Computed values

Within r²SCAN, orthorhombic Rh3GeBi2 (space group Cmc21) is found to have an ε_1 at 633 nm of -1.1 and an ε_2 at 633 nm of 20. Within r²SCAN+rVV10, rhombohedral SrAl2Sb2 (space group R-3m) is found to have a band gap pressure coefficient of -75.0 meV/GPa, a computed ∂E_g/∂(ln V) of 3.65 eV, a computed volume deformation potential of the minimum direct band gap of -3.74 eV and a bulk modulus of elasticity of 48.7 GPa.